First-principles data

1. reaction Rh(EtCp)(cod)* → Rh(EtCp)* + cod* on Rh(111) precovered with 10.2 H per nm², 1.57 nm² cell, cod: 1,5-cyclooctadiene: rev-vdW-DF2 (remark: this method missed its lab check on clean surfaces' barriers; DFT didn't follow the whole path) E_a from the adsorbed reactant 1.49 eV
2. CHCHCCHCH* → CHCHCCH* + CH* on Ir(100): r2SCAN+rVV10//rev-vdW-DF2 (remark: the same calculation in rev-vdW-DF2 missed its lab check) E_a from the adsorbed reactant 1.41 eV
3. Ru(CH₂CHCHCH₂)(CO)₃* → Ru(CH₂CHCHCH₂)(CO)₂* + CO* on Ru(0001): RPBE//rev-vdW-DF2 (remark: a ligand is bound by another atom than usual) E_a from the adsorbed reactant 0.67 eV
4. BH₂OC(CH₃)(CHC(CH₃)(O))(ads) → BHOC(CH₃)(CHC(CH₃)(O))(ads) + H(ads) on Mo(321): rev-vdW-DF2 (remark: this method missed its lab check; a lower, chelated state may have been missed) E_a from the adsorbed reactant 0.20 eV